compound & case & theory & remark & result \\
\hline
aqueous oxidation of the Si-Si bond of SiH2(NH2)-SiH3 (a cluster model of silicon-rich nitride) by H2O2 & 3 extra explicit H2O, [etchant] = 1 M, multistep oxidation pathway & ωB97M-V/SMD//B3LYP-D4 & this method missed its lab check & electronic energy of the reactant complex relative to the separated reactants -34.1 kJ/mol; electronic energy of the first intermediate relative to the separated reactants (with the bond whole) -8.4 kJ/mol; electronic energy of the second transition state relative to the separated reactants (Si-O forms and Si-O breaks) 0.1 kJ/mol; electronic energy of the second intermediate relative to the separated reactants (adduct) -76.4 kJ/mol; electronic energy of the product complex relative to the separated reactants -609.4 kJ/mol \\
Ta-O bond-breaking step in wet etching of Ta2O5 (modeled by the TaO(OH)2-OTaO(OH)2 cluster) by liquid water & 1 further explicit water, in pure water, hydrolysis & ωB97M-V/SMD//B3LYP-D4 & this method missed its lab check; includes the metal's uptake of water; the metal may hold too few waters; forms with a further bridge, which can be much lower, were left out & electronic energy of the reactant complex relative to the separated reactants -89.9 kJ/mol; electronic energy of the transition state relative to the separated reactants (Ta-O breaks) -40.5 kJ/mol; electronic energy of the product complex relative to the separated reactants -39.3 kJ/mol \\
the aqueous oxidation of the Ge-Ge bond of Ge(OH)3-GeH3 (a cluster model of germanium) by peracetic acid with HF & 3 further explicit waters, etchant at 1 mol/L, its parts already together, multistep oxidation & ωB97M-V/SMD//B3LYP-D4 & this method missed its lab check & electronic energy of the reactant complex relative to the separated reactants -47.2 kJ/mol; electronic energy of the first transition state relative to the separated reactants (Ge-F forms) -14.8 kJ/mol; electronic energy of the first intermediate relative to the separated reactants (adduct) -61.1 kJ/mol; electronic energy of the second transition state relative to the separated reactants (3 H transfers) 6.6 kJ/mol; electronic energy of the second intermediate relative to the separated reactants (adduct) -10.4 kJ/mol; electronic energy of the third transition state relative to the separated reactants (Ge-O forms) 1.7 kJ/mol \\
HF2⁻ attack on a SiF3-OSi(OH)3 cluster representing SiO2 with Si–O bond rupture in aqueous medium & plus 4 explicit H2O, etchant conc. 1 M, proceeding associatively & ωB97M-V/SMD//B3LYP-D4 & this method missed its lab check & electronic energy of the reactant complex relative to the separated reactants -52.5 kJ/mol; electronic energy of the first transition state relative to the separated reactants (Si-F forms and H transfer) -58.8 kJ/mol; electronic energy of the first intermediate relative to the separated reactants (adduct) -112.9 kJ/mol; electronic energy of the second transition state relative to the separated reactants (Si-F forms and H transfer) -94.6 kJ/mol; electronic energy of the second intermediate relative to the separated reactants (adduct) -123.1 kJ/mol; electronic energy of the third transition state relative to the separated reactants (H transfer) -125.6 kJ/mol \\
wet-etch step in which H3PO4 and H3O⁺ in water jointly break the Si-O bond of the SiO2 cluster model Si(OSiH3)2(OH)-OH & 3 additional explicit water molecules, 1 M preassociated etchant, associative pathway & ωB97M-V/SMD//B3LYP-D4 & this method missed its lab check & electronic energy of the reactant complex relative to the separated reactants -51.8 kJ/mol; electronic energy of the first transition state relative to the separated reactants (Si-O forms) -10.2 kJ/mol; electronic energy of the first intermediate relative to the separated reactants (adduct) -26.9 kJ/mol; electronic energy of the second intermediate relative to the separated reactants (adduct) -27.3 kJ/mol; electronic energy of the second transition state relative to the separated reactants (Si-O breaks) -24.5 kJ/mol; electronic energy of the product complex relative to the separated reactants -56.2 kJ/mol \\
aqueous Zr-O scission with H2O2 as the etching species (no O-O cleavage, Zr(OH)2F-OZr(OH)3 cluster for ZrO2) & 3 additional explicit water molecules, 1 M etchant, pathway in which the metal first binds the incoming group & ωB97M-V/SMD//B3LYP-D4 & this method missed its lab check; includes the metal's uptake of water; the metal may hold too few waters; forms with a further bridge, which can be much lower, were left out & electronic energy of the reactant complex relative to the separated reactants -142.9 kJ/mol; electronic energy of the first transition state relative to the separated reactants (Zr-O forms) -135.0 kJ/mol; electronic energy of the first intermediate relative to the separated reactants (with the bond whole and a new group other than water on the metal) -154.7 kJ/mol; electronic energy of the second transition state relative to the separated reactants (H transfer) -141.0 kJ/mol; electronic energy of the third transition state relative to the separated reactants (H transfer) -169.0 kJ/mol \\
acid hydrolysis of the Si–O bond in the SiO2 cluster model Si(OH)F2-OSiH3 by aqueous H3O⁺ & plus 2 explicit H2O, etchant conc. 1 M, proceeding associatively & ωB97M-V/SMD//B3LYP-D4 & this method missed its lab check; probably too high, as the hydronium must stay beside the bond & electronic energy of the reactant complex relative to the separated reactants -27.3 kJ/mol; electronic energy of the first transition state relative to the separated reactants (Si-O forms) -8.3 kJ/mol; electronic energy of the first intermediate relative to the separated reactants (adduct) -17.4 kJ/mol; electronic energy of the second transition state relative to the separated reactants (H transfer) 16.8 kJ/mol; electronic energy of the second intermediate relative to the separated reactants (adduct) 13.4 kJ/mol; electronic energy of the third transition state relative to the separated reactants (H transfer) 16.5 kJ/mol \\
the aqueous cleavage of the Ge-O bond of Ge(OH)3-OGe(OH)3 (a cluster model of GeO2) by HF2⁻ & 1 further explicit water, etchant at 1 mol/L, associative path & ωB97M-V/SMD//B3LYP-D4 & this method missed its lab check; with so few waters the separated reactants lie too high, so the etchant seems too reactive & electronic energy of the reactant complex relative to the separated reactants -73.3 kJ/mol; electronic energy of the first transition state relative to the separated reactants (Ge-F forms) -56.8 kJ/mol; electronic energy of the first intermediate relative to the separated reactants (adduct) -72.7 kJ/mol; electronic energy of the second transition state relative to the separated reactants (H transfer) -66.2 kJ/mol; electronic energy of the second intermediate relative to the separated reactants (adduct) -65.4 kJ/mol; electronic energy of the third transition state relative to the separated reactants (Ge-O breaks) -55.1 kJ/mol \\
F⁻ cleavage of the Si-O bond in Si(OH)3-OSi(CH3)3 in aqueous solution, a cluster representing a silylated oxide or low-k film & plus 3 explicit H2O, etchant conc. 1 M, proceeding associatively & ωB97M-V/SMD//B3LYP-D4 & this method missed its lab check & electronic energy of the reactant complex relative to the separated reactants -61.6 kJ/mol; electronic energy of the first transition state relative to the separated reactants (Si-F forms) -30.6 kJ/mol; electronic energy of the intermediate relative to the separated reactants (adduct) -51.0 kJ/mol; electronic energy of the second transition state relative to the separated reactants (Si-O breaks) -6.7 kJ/mol; electronic energy of the product complex relative to the separated reactants -38.1 kJ/mol \\
Al–O bond cleavage in Al(OH)2(H2O)-OAl(OH)2(H2O) (a cluster model of Al2O3) by HBr in aqueous solution & 3 extra explicit H2O, [preassociated etchant] = 1 M, direct route, no adduct & ωB97M-V/SMD//B3LYP-D4 & this method missed its lab check; includes the metal's uptake of water; the metal may hold too few waters; forms with a further bridge, which can be much lower, were left out & electronic energy of the reactant complex relative to the separated reactants -134.9 kJ/mol; electronic energy of the product complex relative to the separated reactants -91.7 kJ/mol \\
aqueous cleavage of the Si-O bond of Si(OH)3-OCH3 (a cluster model of deposited SiO2) by water (helped by H3PO4) & plus 3 explicit H2O, etchant conc. 1 M, proceeding associatively & ωB97M-V/SMD//B3LYP-D4 & this method missed its lab check & electronic energy of the reactant complex relative to the separated reactants -48.1 kJ/mol; electronic energy of the first transition state relative to the separated reactants (Si-O forms and H transfer) 0.6 kJ/mol; electronic energy of the intermediate relative to the separated reactants (adduct) -16.7 kJ/mol; electronic energy of the second transition state relative to the separated reactants (Si-O breaks and H transfer) -2.9 kJ/mol; electronic energy of the product complex relative to the separated reactants -54.5 kJ/mol \\
aqueous cleavage of the Si-O bond of SiF-O at a corner of the cube Si8O12, whose other corners bear H (a cluster model of SiO2) by water (helped by H3PO4) & plus 3 explicit H2O, etchant conc. 1 M, proceeding associatively & ωB97M-V/SMD//B3LYP-D4 & this method missed its lab check & electronic energy of the reactant complex relative to the separated reactants -35.2 kJ/mol; electronic energy of the first transition state relative to the separated reactants (Si-O forms and H transfer) 11.0 kJ/mol; electronic energy of the intermediate relative to the separated reactants (adduct) -4.7 kJ/mol; electronic energy of the second transition state relative to the separated reactants (Si-O breaks and 2 H transfers) 15.6 kJ/mol; electronic energy of the product complex relative to the separated reactants -34.2 kJ/mol \\